First-principles data

compound; space group; system; functional; result
LuPtNiSi2; I4mm; -; revPBE; energy of formation -0.8 eV per atom
monoclinic ordered NbAs0.75P0.25; C2, no. 5; (010) plane strained biaxially by -0.8%; r²SCAN; "lattice constant a 4.809 Å; lattice constant b 11.76 Å; lattice constant c 4.811 Å; density 7.659 g/cm³; mean distance to the nearest neighbour 2.577 Å; shortest distance from Nb to its first shell of neighbours 2.559 Å"
orthorhombic ordered Sn0.125Ge0.875; Pmm2, no. 25; -; PET-MAD-S 1.6 (machine-learned potential); volume 24 Å³ per atom
Ruddlesden-Popper Sr2ZrO4; I4/mmm; -0.8% uniaxial strain along [001]; GLLB-SC; calculated smallest direct gap 6.200 eV
SrAl2TiO6; R32; -; PBEsol; lowest optical phonon at the zone centre (negative if imaginary) -326.7 cm⁻¹
tetragonal YLuV2O8; I-4m2, no. 119; -; PBE; volume 13 Å³ per atom
orthorhombic Ru2WVO8; Cmmm, no. 65; -; r2SCAN+rVV10; energy of formation -1.8 eV per atom
rhombohedral Pb4Bi2S5Te2; R-3m, no. 166; -; r2SCAN+rVV10; "density 7.456 g/cm³; mean distance to the nearest neighbour 2.987 Å; lattice constant a 4.229 Å; lattice constant c 71.72 Å; mean distance from the Bi site to its 6 nearest neighbours 3.018 Å"